Computed values

| Compound | Symmetry | Theory | Lightness (L*) | CIE 1976 a* coordinate | b* | C* (CIELAB color) |
|---|---|---|---|---|---|---|
| La3Al4 | Immm | r2SCAN meta-GGA | 78 | -1 | 1 | 1 |
| Ge4NiPd2 | #166 | r2SCAN meta-GGA | 80 | 1 | -1 | 1 |
| V2W7 | #164 | r2SCAN meta-GGA | 79 | 1 | 2 | 3 |
| RuTa14W | #65 | r2SCAN meta-GGA | 77 | 1 | 1 | 1 |
| InNiRhZn | #47 | r2SCAN meta-GGA | 79 | -3 | 10 | 10 |
| Ti2Ni2PtCuAl2 | P-4m2 | r2SCAN meta-GGA | 73 | -4 | 0.00 | 4 |
| BRh3Sn | #127 | r2SCAN meta-GGA | 81 | -2 | 8 | 9 |
| MgTi2 | #139 | r2SCAN meta-GGA | 82 | -1 | -4 | 5 |
| Mn2NbTa3 | #123 | r2SCAN meta-GGA | 80 | 0.00 | 1 | 1 |
| HfCuZn4 | P4/mmm | r2SCAN meta-GGA | 78 | 4 | 0.00 | 4 |
| CaPtSi | Pnma | r2SCAN meta-GGA | 76 | 1 | 17 | 17 |
| Al2LaNi2 | #70 | r2SCAN meta-GGA | 75 | 3 | 1 | 3 |
| Rh5Ru2V | #42 | r2SCAN meta-GGA | 88 | 0.00 | -1 | 1 |
| CsPdSe | #12 | r²SCAN+rVV10 | 52 | 19 | 10 | 21 |
| Al12MgY4 | #229 | r2SCAN meta-GGA | 85 | -1 | -2 | 2 |
| Cs3Tl2Br5Cl2 | I4/mmm | r²SCAN+rVV10 | 38 | -5 | 3 | 6 |